| compound | space group | case | method | remark | result |
|---|---|---|---|---|---|
| Ni8Cu | I4/mmm | - | PET-OMat-S (machine-learned potential) | - | elastic constant C44 121.8 GPa; Poisson's ratio (Hill average) 0.311; longitudinal speed of sound in a polycrystal 5.884 km/s; transverse speed of sound in a polycrystal 3.082 km/s; elastic Debye temperature 463.4 K |
| Mo3S2Se4 | - | sheet | hybrid DFT (HSE06) | - | theoretical widest gap near the Fermi level 2.044 eV; theoretical gap between filled and empty levels 2.044 eV |
| Ti2VSi2 | P4/mbm | (100) surface plane, slab thickness = 6.4 Å | PBEsol+SOC | - | net magnetic moment 0.38 μB per atom |
| platinum pernitride (PtN2) | Pa-3 | Mn on the Pt site (Mn_Pt), 25% Mn-doped | LDA (VWN) | - | net spin moment of the cell 3 μB; largest spin moment on one atom 2.844 μB |
| InGa4AsSb4 | Cm | (010) surface plane, slab thickness = 6.5 Å | DFT (PBEsol) | - | surface energy 0.54 J/m² |
| YHf5In8 | Cmmm | closely spaced impurity pair | MS-PBEl | doubtful: it includes the strain energy of another functional's geometry | interaction energy of the pair (negative for attraction) -0.171 eV |
| MgB2S4 | I4/m | (100) surface plane, slab thickness = 13.5 Å | HISS | - | ionization potential 7.18 eV |
| La13Zn2 | P-1 | Cd on the Zn site (Cd_Zn), on 1 of 4 sublattice sites | r2SCAN+SOC | - | density of states within about 0.4 eV of the Fermi level 1.295 states/eV per atom |
| AlBiO4 | Cmmm | neutral Al vacancy (V_Al), simulation box of 24 atoms | PBEsol+D3(BJ) | - | net spin moment of the cell 2.976 μB; largest spin moment on one atom 0.522 μB |
| ScFeAl2 | P4/mmm | - | rMS-RPBEl | - | theoretical band gap 0.00 eV |
| AgAuSn | F-43m | (110) surface plane, slab thickness = 11.3 Å | DFT (r2SCAN) | - | surface energy 0.74 J/m² |
| CaHfIrGa | F-43m | - | PET-OMat-S+D3(BJ) (machine-learned potential) | - | volume 17.4 Å³ per atom |